## bare Cu(111) slab, reaction Ru(tmm)(CO)3 → Ru(tmm)(CO)2* + CO* (Ru(tmm)(CO)3 = tricarbonyl(trimethylenemethane)ruthenium) at a full inhibitor layer of diethyl sulfide (bound by Et2S → C4H9S* + ½ H2; 2.7 per nm²), less one molecule per cell,, in-plane cell area 1.48 nm², pressure of the gas 10 Pa
transition-state theory on rev-vdW-DF2//r2SCAN+rVV10 results
remark: not checked against measurements; the inhibitors move aside, over an unknown barrier; with estimated vibrations
lg(k_rev/s⁻¹), T = 250 °C: 5.5
log10 of the forward rate per site in s⁻¹ at 250 °C, ignoring the reverse reaction: -2.9

## bare Pt(111), reaction Ru(tmm)(CO)3 → Ru(tmm)(CO)2* + CO* (Ru(tmm)(CO)3 = tricarbonyl(trimethylenemethane)ruthenium) at a full inhibitor layer of pyridine (bound by pyridine → C5H4N* + ½ H2; 4.2 per nm²), less one molecule per cell,, 1.67 nm² cell
r2SCAN+rVV10 results
remark: not checked against measurements; the inhibitors move aside, over an unknown barrier; the top may be a constrained point on the way into the layer
apparent barrier (transition state vs. separated reactants): -0.27 eV
shift of the transition-state energy by the inhibitor, inhibited less uninhibited surface, each at its best site: 3.42 eV

## bare TiN(100), reaction Hf(OtBu)4 → C16H35HfO4* + H* (by C-H scission, with the H going to the surface's N; Hf(OtBu)4 = tetrakis(tert-butoxo)hafnium), 1.78 nm² cell
rev-vdW-DF2//r2SCAN+rVV10 results
remark: r2SCAN+rVV10 missed its lab check on barriers
reaction barrier from the adsorbed state: 1.33 eV
apparent barrier (transition state vs. separated reactants): -1.60 eV

## amorphous Si3N4 with 4.3×10¹⁴ cm⁻² NH2 and 4.3×10¹⁴ cm⁻² NH, reaction N-H* + Ir(MeCp)(chd) → N-Ir(MeCp)(chd·H)* (Ir(MeCp)(chd) = (1,3-cyclohexadiene)(methylcyclopentadienyl)iridium), in-plane cell area 1.16 nm², pressure of the gas 10 Pa
transition-state theory on HSE06-D3(BJ)//r2SCAN+rVV10 results
remark: r2SCAN+rVV10 missed its lab check on sticking probabilities; its edge-sharing tetrahedra may be unusually reactive; one patch of a glass that a learned potential made; the product can fall back, so it assumes a further step that takes 1 s; the saddle may be that of another motion; the slab has a lower form; with estimated vibrations
log10 of net reaction events per site per second at 150 °C, disregarding competing reactions: -16.0
log10 of net reaction events per site per second at 250 °C, disregarding competing reactions: -15.2
log10 of net reaction events per site per second at 350 °C, disregarding competing reactions: -15.2
log10 of net reaction events per site per second at 450 °C, disregarding competing reactions: -15.2

## amorphous Al2O3 with 7.2 OH/nm², (cyclopentadienyl)indium adsorbed on a full inhibitor layer of (dimethylamino)trimethylsilane (bound by SiMe3(NMe2) + H* → SiC3H9* + C2H7N; 2.7 per nm²), in-plane cell area 1.11 nm², pressure of the gas 10 Pa
transition-state theory on HSE06-D3(BJ)//r2SCAN+rVV10 results
remark: not checked against measurements; one patch of a glass that a learned potential made; the slab has a lower form; with estimated vibrations
common logarithm of the fraction of sites occupied by the intact molecule at equilibrium at 250 °C, disregarding reactions: -6.6

## amorphous InGaZnO4 with 6.9 OH/nm², reaction O-H* + MoF6 → O-MoF5* + HF (with that O pulled off the surface in the product's settled form), 1.16 nm² surface unit cell
HSE06-D3(BJ)//r2SCAN+rVV10 results
remark: r2SCAN+rVV10 missed its lab check on barriers; one patch of a glass that a learned potential made; other bonds change too; the slab has a lower form
apparent barrier (transition state vs. separated reactants): -1.24 eV

## H-terminated Ru(0001) with one H atom in every fcc hollow, tetrakis(ethylmethylamido)hafnium adsorbed, 1.01 nm² surface unit cell
r2SCAN+rVV10 results
remark: not checked against measurements; crowded by its periodic images
adsorption energy for molecular (undissociated) adsorption, negative if favorable: -1.25 eV

## Si(110), with one H on each top Si atom, (cyclopentadienyl)tris(dimethylamido)hafnium adsorbed, 1.25 nm² cell
transition-state theory on ωB97M-V//r2SCAN+rVV10 results
remark: not checked against measurements
log10 of the first-order rate constant for molecular desorption in s⁻¹ at 150 °C: 11.4
log10 of the first-order rate constant for molecular desorption in s⁻¹ at 250 °C: 12.9